Simulation summary

Within transition-state theory on HSE06-D3(BJ)//r2SCAN+rVV10, the reaction [C4H9O3P]H* + Hf(NMe2)4 → [C4H9O3P]Hf(NMe2)3* + HNMe2 (Hf(NMe2)4 = tetrakis(dimethylamido)hafnium) at a full inhibitor layer of butylphosphonic acid (bound by BuPO3H2 + OH* → PC4H10O3* + H2O; 3.4 per nm²) on amorphous SiO2 film surface with an areal OH density of 4.1/nm² (1.45 nm² cell, gas at 10 Pa) (remark: not checked against measurements; a chelated product may be lower; one patch of a glass that a learned potential made; the slab has a lower form; with estimated vibrations) is found to have an E_a for desorption of the gaseous product (Arrhenius, 250 °C) of 0.41 eV and a log10 of the rate coefficient for desorption of the gaseous product in s⁻¹ at 250 °C of 12.9.
The reaction NH2* + MeSH → SMe* + NH3 (MeSH = methanethiol) on amorphous Si3N4, surface groups: 4.3 NH2/nm² + 4.3 NH/nm² (1.16 nm² cell, gas at 10 Pa) was studied in transition-state theory on r2SCAN+rVV10 (remark: not checked against measurements; its edge-sharing tetrahedra may be unusually reactive; one patch of a glass that a learned potential made; the slab has a lower form), where its E_a for desorption of the gaseous product (Arrhenius, 250 °C) equals 0.45 eV, its log10 of the pre-exponential factor for product desorption in s⁻¹ at 250 °C equals 14.7 and its log10 of the rate coefficient for desorption of the gaseous product in s⁻¹ at 250 °C equals 10.3.
Within transition-state theory on r2SCAN+rVV10, the reaction O-H* + SiMe2(NMe2)2 → O-SiMe2(NMe2)* + HNMe2 (SiMe2(NMe2)2 = bis(dimethylamino)dimethylsilane) on amorphous HfO2 film surface with an areal OH density of 6.7/nm² (1.19 nm² cell, gas at 10 Pa) (remark: not checked against measurements; one patch of a glass that a learned potential made; other bonds change too) is found to have an E_a for desorption of the gaseous product (Arrhenius, 250 °C) of 0.45 eV, a log10 of the pre-exponential factor for product desorption in s⁻¹ at 250 °C of 16.7 and a log10 of the rate coefficient for desorption of the gaseous product in s⁻¹ at 250 °C of 12.3.